Computed values

Crystal, Space group, Method, Modulus of rigidity (G) [GPa], Tensile modulus [GPa]
Li2TeO3, C2/c, r²SCAN+D4, 21, 50
Ti3O5, C2/m, PBEsol, 82, 214
Ca2ScO3, Immm, r²SCAN+rVV10, 98, 240
Al5Sb3Te3, Cm, r²SCAN+rVV10, 25, 62
Ga2GeTe, I-42d, r²SCAN, 33, 83
Fe3Ni20B6, Fm-3m, r²SCAN, 98, 259
langasite-type Ba3Zn3(TeO6)(PO4)2, -, r²SCAN, 37, 97
MgTi3, Pm-3m, r²SCAN, 49, 123
Sc6O, P-31m, r²SCAN, 45, 112
SrCu11, I41/amd, r²SCAN, 46, 121
TbGeBi, Cmcm, r²SCAN+rVV10, 41, 104
TaBe, Cmcm, r²SCAN, 101, 259